Within DFT-r2SCAN, Ti2GeO [R-3m] (remark: doubtful) is found to have a Drude ħω_p (c-axis component) of 2.868 eV.

Within DFT-PBEsol, rhombohedral TlGeI<sub>3</sub> [R-3] is found to have a static relative permittivity of 21.8.

In5GaAs2P2Sb2 [C2] was studied in DFT-r2SCAN, where its maximum zone-centre phonon frequency ω<sub>max</sub> of the modelled cell equals 313.3 cm-1 and its ΔE<sub>mix</sub> vs. C222 In<sub>5</sub>GaP<sub>4</sub>Sb<sub>2</sub> and C222 In<sub>5</sub>GaAs<sub>4</sub>Sb<sub>2</sub> equals 0.339 meV per atom.

tetragonal Hf<sub>3</sub>CO<sub>2</sub> [I4/mmm] was studied in DFT-r2SCAN, where its D(E) averaged from about 0.2 eV below to about 0.2 eV above E<sub>F</sub> equals 0.343 states/eV per atom and its intraband plasma energy for polarisation parallel to the basal plane equals 7.548 eV.

Within PET-MAD-S 1.6 (machine-learned potential), cubic SnOs<sub>2</sub>Ti [Fm-3m] is found to have a bulk modulus B of 228 GPa.

brownmillerite Sr2In2O5 [Ima2] (+1% uniaxial strain along [001]) was studied in DFT-HSE06, where its computed E<sub>g</sub> (direct) equals 2.339 eV.

Within HSE12s, orthorhombic V<sub>2</sub>WC<sub>3</sub> [Amm2] is found to have a net magnetic moment μ of 0.33 μB/atom.

tetragonal FeMn<sub>2</sub>Ti<sub>3</sub> [P4/mmm] ((001) plane strained biaxially by +1.5%) was studied in DFT (LDA), where its net magnetic moment μ equals 0.00 μB/atom.